Calculated properties

Q: What does rev-vdW-DF2 give for the reaction HCl* + O* → OH* + Cl* on Al/Rh-terminated RhAl(110) (remark: this method missed its lab check; no saddle, as the path falls straight to the products; the top lies below the separated reactants or products)?
A: The E_max(proposed path) − ΣE(separately adsorbed reactants) is -0.11 eV.

Q: What does RPBE on rescaled r2SCAN geometries give for a free-standing 0.33 nm thick (100) film of TiSi in Pnma (4 atomic layers, both faces Ti-terminated and cut 0.86 Å above the next Si layer)?
A: The Fermi-level DOS per atom is 0.428 states/(eV atom).

Q: What does rev-vdW-DF2 give for dissociation of adsorbed SiClF₃ into adsorbed SiF₃ and an adsorbed Cl atom on Ni-terminated δ-Ni₂Si(100) (axes b < a < c) (remark: not checked against measurements)?
A: The surface reaction energy ΔE, each adsorbate in its own cell is -0.93 eV.

Task: estimate the B3LYP-D4/C-PCM result for the first intermediate in the aqueous cleavage of the Si-N bond of Si(NH2)3-NHSi(OH)3 (a cluster model of silicon nitride) by HF (3 further explicit waters, etchant at 1 mol/L, associative path; at this point: adduct).
Answer: silicon–nitrogen separation along the bond to the leaving group 1.748 angstrom, silicon–fluorine distance in the new bond 1.720 angstrom and angle θ between the newly formed bond and the bond to the leaving group (LG) 92 degrees

Q: What does r2SCAN+rVV10 give for La-doped wurtzite AlN with La on 16.7% of cation sites (film orientation (0001), -2% biaxial strain, single quasi-random Al₄₀La₈N₄₈ supercell, mono-domain) (remark: not checked against measurements)?
A: The piezoelectric constant e33 is 0.88 C m⁻², the piezoelectric constant e31 is -0.70 C m⁻², the piezoelectric constant e15 is -0.71 C m⁻² and the e31,f is -0.99 C m⁻².

Q: What does r2SCAN+rVV10 on rescaled rev-vdW-DF2 geometries give for inward diffusion of O at the Ir(111) surface (the most weakly bound atom of an adsorbed layer of 5.2 O atoms/nm² (3 per cell), with the others left on the surface, from its most stable site on the surface to that up to 2.15 Å deep) (remark: not checked against measurements)?
A: The overall energy barrier without zero-point correction is 3.14 eV.

Q: What does PBEsol on HSE06 geometries give for Al incorporated on the Ga sublattice complexed with a Ga vacancy in wurtzite gallium mononitride in P6₃mc (charge 0, spin 3/2, about Cs symmetry, nucleus: N with 1 Al at 1.87 Å and 2 Ga at 1.92 Å, 3.51 Å from the atom with the most spin)?
A: The ¹⁴N Fermi contact hyperfine constant is 7.94 MHz, the ¹⁴N anisotropic hyperfine constant b (A∥ = a + 2b) is 8.12 MHz, the C_Q(¹⁴N) is 2.21 MHz and the integrated spin magnetization in the atom's Voronoi volume is 0.548 electrons.

Task: estimate the r2SCAN ΔSCF on r2SCAN+rVV10 geometries result for a surface Si atom (bonded to 4 Ni and Si, and to O of the adsorbate; 0.1 Å above the adsorbate-free surface's top heavy atom; one of 2 alike) beside reacted CF3COOH (split into OH (on Si) and C2F3O (on Ni and Si)) on pristine (010) facet of Pnma NiSi (smallest lattice constant b) (adsorbed at an areal density of 0.89/nm²) (remark: its lab check passed, but had no case like this; the thin slab distorts; the surface is metastable, as it has a lower form; other products may be lower).
Answer: Si 2p3/2 core-level binding energy relative to E_F (calibrated against one experimental peak) 99.73 eV, Si 2p3/2 binding energy shift relative to the substrate peak 0.16 eV, initial-state contribution to the Si 2p3/2 core-level shift relative to the substrate peak -0.11 eV and final-state term of ΔE_B(Si 2p3/2) relative to the substrate peak 0.27 eV

Task: estimate the ωB97M-V//r2SCAN+rVV10 result for GaEt3 adsorbed on bare α-Al2O3(0001) (not dissociated, surface concentration 0.73E14 cm-2) (remark: not checked against measurements; at best metastable, as a reacted form is lower in r2SCAN+rVV10).
Answer: E_ads (negative for stable adsorption) -2.24 eV

Q: What does PBEsol ΔSCF on r2SCAN+rVV10 geometries give for a surface Al atom (bonded to 3 N, and to Cl of the adsorbate; 1.7 Å below the adsorbate-free surface's top heavy atom; one of 2 alike) beside intact adsorbed HfCl4 on (0001)-oriented AlN with three-quarters of a monolayer of fluorine atoms, referenced to the topmost aluminum layer (adsorbed at an areal density of 1.00/nm²) (remark: its lab check passed, but had no case like this; the slab has an unscreened polarization field; the slab's own field lowers the top's lines by roughly 0.55 eV against the substrate's; its calibration, in a metal, may not carry over; a bond of the surface opens)?
A: The Al 2p3/2 binding energy (referenced to the vacuum level of the adsorbate-free surface, calibrated to one measured line) is 80.16 eV.

Task: estimate the harmonic transition-state theory on rev-vdW-DF2 result for splitting of chemisorbed SiHI₃ into adsorbed SiI₃ and a hydrogen adatom on Si-terminated WSi₂(112) with the tetragonal structure (remark: this method missed its lab check on barriers; a pose with a barely broken bond is lower; further bonds break past the saddle).
Answer: 200 °C forward rate constant, log10(k/s⁻¹) 12.2, 300 °C forward rate constant, log10(k/s⁻¹) 12.4 and 400 °C forward rate constant, log10(k/s⁻¹) 12.5

Q: What does LDA give for (Al, Ta) co-doped monoclinic Hf₀.₅Zr₀.₅O₂ (P21/c) with 3.12% Al and 3.12% Ta on the cation sites (unstressed, disorder represented by a single Hf₁₅Zr₁₅AlTaO₆₄ quasirandom cell) (remark: not checked against measurements)?
A: The energy relative to the polar orthorhombic Pca2_1 phase is -46.3 meV per formula unit.

Task: estimate the ωB97X-D3(BJ) result for gaseous SeOCl2⁺ (doublet, cation of: dichlorooxoselenium).
Answer: R_Se–O 1.682 angstrom, selenium–chlorine distance (centre to ligand) 2.084 angstrom, Cl–Se–Cl interatomic angle 102 degrees and Cl–Se–O angle 104 degrees

Q: What does RPBE//rev-vdW-DF2 give for the reaction Mo(CH2CHCH2)Cp(CO)2* → Mo(cyclo[CCHCHCHCH])(CH2CHCH2)(CO)2* + H* on Mo(110) precovered with 11.4 H per nm² (supercell area of 1.75 nm²) (remark: an adsorbed state may be short-lived)?
A: The activation barrier relative to the adsorbed reactant is 1.99 eV.

Q: What does RPBE//rev-vdW-DF2 give for the reaction Sc(MeCp)2* → Sc(cyclo[C(CH2)CHCHCHCH])(MeCp)* + H* on Al/Sc-terminated Al3Sc(111)?
A: The activation barrier relative to the adsorbed reactant is 1.21 eV.

Q: What does transition-state theory on r2SCAN+rVV10 give for the reaction [C2H3O2]* + MoOF4 → F* + [C2H3O2]MoOF3* at a full inhibitor layer of acetic acid (bound by AcOH → C2H3O2* + ½ H2; 5.6 per nm²) on bare TiN(100) (1.78 nm² cell, gas at 10 Pa) (remark: not checked against measurements; each molecule is taken to wait as the bound ion; its electronic state is in doubt; the adsorbed precursor is ionized, so this holds only at about one per cell; with estimated vibrations)?
A: The activation energy for reaction out of the adsorbed state from the Arrhenius equation at 400 °C is 0.61 eV, the log10(A / s⁻¹) for the reaction from the adsorbed state at 400 °C is 10.8, the log10 of the rate constant from the adsorbed state in s⁻¹ at 400 °C is 6.2 and the log10 of the site-normalised forward rate (s⁻¹) at 400 °C, reverse step neglected is 3.6.

Task: estimate the PBEsol (partly with r2SCAN force constants) + T-matrix and Boltzmann transport result for interstitial Fe in monoclinic gallia (q = +1, S = 3/2, without phonon–carrier scattering, n_def = 1×10²⁰ cm⁻³) (remark: the same calculation in r2SCAN missed its lab check on dopants that give free carriers; the defect's scattering is probably a little low; leaves out scattering by the defect's spin or reorientation; rough, as an atom is too loosely held to be harmonic).
Answer: avg. phonon-defect scattering rate (ΔIFC only, f = 1.5 THz) 7.4 ns⁻¹, avg. phonon-defect scattering rate (ΔIFC only, f = 2 THz) 97 ns⁻¹, avg. phonon-defect scattering rate (ΔIFC only, f = 3 THz) 83 ns⁻¹, avg. phonon-defect scattering rate (ΔIFC only, f = 4 THz) 88 ns⁻¹ and avg. phonon-defect scattering rate (ΔIFC only, f = 6 THz) 100 ns⁻¹

Task: estimate the scalar-relativistic PBE0 result for the Al–Ta pair (neutral atoms, isolated) (energies in the center-of-mass system, classical scattering by the repulsive branch of the lowest state identified) (remark: not checked against measurements).
Answer: σ_m at 100 eV 3.90 Å², σ_m at 300 eV 2.34 Å², σ_m at 1000 eV 1.19 Å² and σ_m at 3000 eV 0.602 Å²

Task: estimate the HISS + transition-state theory with r2SCAN prefactors result for H_i in a-In₂O₃ (180-atom model no. 4) (remark: a learned potential made the glass; the activation energy is too high, to judge by measurements).
Answer: log10(D [cm²/s]) (q = +1, T = 100 °C) -19.7, log10(D [cm²/s]) (q = +1, T = 200 °C) -15.8, log10(D [cm²/s]) (q = +1, T = 300 °C) -13.2 and log10(D [cm²/s]) (q = +1, T = 400 °C) -11.4

Q: What does PBEsol give for polar orthorhombic (Pca21) ZrO₂ with Ca on 3.12% of the cation sites and compensating vacancies on 1.56% of the O sites ((001) layer under equibiaxial strain of +2%, one Zr₃₁CaO₆₃ special quasi-random cell, domain-wall-free switching with interchange of spacer and polar sublayers) (remark: not checked against measurements)?
A: The barrier height for polarization switching is 16.1 meV per formula unit, the energy difference between the reversed and initial states at fixed dopant positions is 11.6 meV per formula unit and the spontaneous polarisation along c, taken as half the switched charge is 42.6 μC/cm2.

Task: estimate the r2SCAN result for Cl substituting for Ru at the RuAl(110)/Ti-terminated TiN(111) coincidence interface (substituting at the most open Ru lattice site, areal density one solute per 1.64 nm², 13:21 cell matching, rotation angle 11.3°, TiN in-plane strains of 1.7% and -1.2%) (remark: not checked against measurements; an idealized interface, with no sites tried inside the TiN).
Answer: solute binding energy relative to a substitutional site in bulk RuAl, negative if bound -1.30 eV

Q: What does ωB97M-V//ωB97X-D3(BJ) give for the ionizing collision of an electron with a free BH₂Br molecule producing BH₂ + Br⁺ + 2e (remark: not checked against measurements)?
A: The thermochemical threshold at 0 K is 16.25 eV.

Task: estimate the ωB97M-V//ωB97X-D3(BJ) result for the gas-phase dissociation ZrCl3(OiPr)⁻ → ZrCl3⁻ + OiPr (remark: not checked against measurements; a ground state's spin is unsure).
Answer: D(0 K) 4.67 eV

Task: estimate the rev-vdW-DF2 result for CCHC(CHC)CHC_ads on nickel (111).
Answer: minimum adsorbate–surface C–Ni distance 1.83 angstrom and d_max(C-C) within the adsorbate 1.47 angstrom

Task: estimate the RPBE//r2SCAN+rVV10 result for the reaction C5H13O2Si* + H2O → C5H14O2Si + OH* at a full inhibitor layer of trimethoxy(propyl)silane (bound by Si(nPr)(OMe)3 → SiC5H13O2* + CH2O* + ½ H2; 2.0 per nm²) on W(110) (clean surface) (surface cell area 1.48 nm²) (remark: r2SCAN+rVV10 missed its lab check on layers' densities and losses; a higher saddle may lie on the way; the reference surface relaxed to a lower form).
Answer: activation barrier from the adsorbed state 0.46 eV and energy of the transition state with respect to the separated reactants 0.69 eV

Q: What does PBEsol give for AuGa in Pnma (structure optimized with r2SCAN, axes chosen so that c > a > b)?
A: The Sharvin conductance per unit area through the (001) plane is 0.448 ×10¹⁵ S/m², the Sharvin conductance per unit area through the (100) plane is 0.679 ×10¹⁵ S/m², the Sharvin conductance per unit area through the (010) plane is 0.494 ×10¹⁵ S/m², the Sharvin conductance per unit area through the (110) plane is 0.582 ×10¹⁵ S/m², the Sharvin conductance per unit area through the (101) plane is 0.605 ×10¹⁵ S/m² and the Sharvin conductance per unit area through the (011) plane is 0.503 ×10¹⁵ S/m².

Task: estimate the r2SCAN+rVV10 result for one N2 molecule in a-SiN:H with 20 at.% H (Si₄₄N₆₂H₂₆ model) (guest stationary in the most stable position of one cell, its centre 2.23 Å from the nearest atom of the empty glass, nearest guest–host pair N–H at 2.23 Å) (remark: the glass is a bond-switching model; for the intact gas, which may also react with the glass).
Answer: net Bader charge on the molecule -0.05 e, intramolecular bond distance 1.113 angstrom, largest atomic displacement u_max (glass atoms only) 0.27 angstrom and strain energy E_strain of the host glass 0.09 eV

Task: estimate the LDA on r2SCAN+rVV10 geometries result for a free-standing (111) slab of cubic (Fm-3m) HfO₂ with 5 cation layers (adsorbate-free, no symmetry breaking allowed) (remark: not checked against measurements; keeps its phase only while its symmetry is held).
Answer: surface energy γ (mean of both faces) 1.30 J/m^2, ΔE_tot w.r.t. the bulk P21/c phase 522.9 meV per cation and abs. face-to-face vacuum-level offset 0.00 eV

Task: estimate the r2SCAN+rVV10 result for one Ru atom on free-standing monolayer 1H-MoTe2 with two Te vacancies, one in each face and as close as they can be (where it lands) (remark: this method missed its lab check).
Answer: perpendicular distance from the mid-plane of the sheet 0.65 angstrom

Task: estimate the HSE06 (relaxed in HSE06) result for a-Ga-Zn-O (Ga:Zn = 2:1) containing an O_i defect (site forming a peroxide O–O dimer in charge state 0, first O bound to Ga (1.85 Å) and Ga (1.97 Å), second to Zn (2.03 Å) and Ga (2.13 Å)) (remark: a learned potential made the glass; not checked against measurements, and a related check on crystals missed; one site in one model).
Answer: effective U of the defect -1.38 eV

Task: estimate the r2SCAN result for a Ga atom (bonded to 4 O; 3.12 Å from the defect) at interstitial H (charge +1; as a hydroxyl; nearest metals Ga at 2.4 Å, Zn at 2.5 Å, Zn at 2.5 Å, Zn at 2.6 Å and Zn at 2.8 Å) in amorphous Ga-Zn-O with Ga:Zn = 1:2 (remark: such values missed their lab check; a learned potential made the glass; includes a lasting rearrangement of the glass).
Answer: ⁷¹Ga quadrupolar coupling constant C_Q 13.0 MHz and EFG asymmetry parameter η 0.80

Task: estimate the PBEsol on HSE06 geometries result for interstitial H in c-boron nitride (charge 0, spin 1/2, about C3v symmetry, nucleus: H with 1 N at 1.05 Å and 1 B at 1.31 Å, part of the defect, 1.31 Å from the atom with the most spin).
Answer: ¹H Fermi contact coupling 34.7 MHz, axial component b of the ¹H hyperfine tensor (with A∥ = a + 2b) 45.5 MHz and integrated spin magnetization in the atom's Voronoi volume 0.133 electrons